Computed values

crystal, case, functional, N-Mo-N angle [degrees]
gaseous MoCp2(NH2)2, name: diamidobis(cyclopentadienyl)molybdenum, ωB97X-D3(BJ), 76